Simulation summary

crystal	case	functional	remark	decimal log of the ratio of uptake rates on TiN(100) and on Si3N4 at 250 °C	decimal log of the ratio of uptake rates on TiN(100) and on Si3N4 at 350 °C
clean (100) face of TiN versus amorphous Si3N4 carrying 4.3 NH2 and 4.3 NH groups per square nanometer	initial uptake of (2,4-dimethylpentadienyl)(ethylcyclopentadienyl)ruthenium after the inhibitor ethanol (100 Pa; a layer with a one-molecule gap in each cell wherever it stays), precursor gas at 10 Pa	transition-state theory on optB88-vdW//r2SCAN+rVV10 (no better than guessing on published processes)	r2SCAN+rVV10 missed its lab check on sticking probabilities; first steps on ideal surfaces, not a film's selectivity; one patch of a glass that a learned potential made; the slab has a lower form; this approach missed its lab check on selectivity; uptake on Si3N4 is rough; uptake on TiN(100) is rough	-26.6	-23.3